Simulation summary

When AlGaSTe2 (Cc) is calculated with DFT-PBEsol, the average electron effective mass is 0.33 mₑ.

When rhombohedral ordered Mg<sub>0.5</sub>Cd<sub>0.5</sub>CN<sub>2</sub> (R-3m) (1 + 1 superlattice) is calculated with DFT-PBEsol, the average electron effective mass is 0.87 mₑ.